At the rev-vdW-DF2 level, CH3CH(CH2)CH3 ligand detachment from Sc(CH3CH(CH2)CH3)Br2* to give ScBr2* and CH3CH(CH2)CH3* on the Al/Sc termination of Al3Sc(111) shows a Sc-C distance in the transition state (breaking bond) of 2.91 Å, a magnitude of the transition state's imaginary frequency (rigid slab) of 59 cm-1, a net Bader charge on the adsorbate in the transition state of -0.67 e and a zero-point correction to the forward barrier of -0.01 eV. At the rev-vdW-DF2 level, the reaction ScCpCl* → ScCl* + (Cp)* on Sc/Si-terminated ScSi(010) (axes c < a < b) (remark: a much lower path may exist) shows a Sc-C distance in the transition state (breaking bond) of 3.55 Å, a magnitude of the transition state's imaginary frequency (rigid slab) of 76 cm-1, a net Bader charge on the adsorbate in the transition state of -0.71 e and a zero-point correction to the forward barrier of -0.03 eV.